Formula  Space group  Theory  Result
monoclinic ZrSi2O6  C2/m, #12  MACE-MPA-0 (machine-learned potential)  bulk modulus 213 GPa
hexagonal ordered ScTe0.5Se0.5  P63/mmc, #194  GGA-PBEsol  formation energy -1.51 eV per atom